MACE-MPA-0 (machine-learned potential) run on CoFe [Cmme], +3.38% shear strain between [010] and [100] finished: energy relative to the unstrained cell = 5.576 meV/atom, shear stress = 4.569 GPa
rev-vdW-DF2 run on Pd5SnTe2 [I4/mmm], -1% biaxial strain in the (001) plane finished: volume = 19.6 Å³ per atom
EAM (force field) run on hexagonal close-packed Al, -0.8% uniaxial strain along [0001] finished: energy relative to the unstrained cell = 0.150 meV/atom, uniaxial stress, positive in tension = -0.349 GPa
r²SCAN run on LuTaO4 [Cmc2_1], +1% uniaxial strain along [001] finished: longest distance from Ta to its first shell of neighbours = 2.153 Å, mean transverse strain = -0.199 %
mBEEF run on C3NH5Br, sheet finished: electron affinity = 2.77 eV
PBEsol+DMFT run on CoAg3C6N6 [P-31m] finished: largest lasting moment of a d shell in the paramagnet = 0.000 μB, largest instantaneous moment of a d shell = 1.262 μB
LDA run on Li2HgGeS2Se2 [Fmm2] (remark: doubtful) finished: hole mass (harmonic mean over directions) = 0.444 m_e
r2SCAN+D3(BJ) run on Bi4Ge3O12 [I4/mmm] finished: density = 9.199 g/cm³, mean distance to the nearest neighbour = 1.996 Å, lattice constant a = 3.698 Å, lattice constant c = 32.88 Å, mean distance from the Ge site to its first shell of neighbours = 1.871 Å [experiment: Bi4Ge3O12 (I-43d): density 7.1 g/cm³ (single crystal)]